First-principles data

* Hf2CSi (P6_3/mmc), Hf_i^{0}, 32-atom supercell, elemental reference states: DFT (PBEsol) (remark: doubtful) defect formation energy 1.77 eV
* Lu2GeSiO7 (Cm), V_O^{0} (site 3 of 5), 33-atom supercell, elemental reference states: DFT (r2SCAN) defect formation energy 4.55 eV
* SnHgAg2S3Te (Cm), V_Te^{0}, 32-atom supercell, elemental reference states: OFR2 (remark: doubtful: it includes the strain energy of another functional's geometry) defect formation energy 1.01 eV
* HgSn2PbTe4 (P2/m), Pb_Hg^{0}, 32-atom supercell, elemental reference states: hybrid DFT (HSE06) (remark: doubtful: it includes the strain energy of another functional's geometry) defect formation energy -0.90 eV